First-principles data

Within r²SCAN, MoNi [Pmma] is found to have a first-shell Ni bond distance (max.) of 2.740 Å.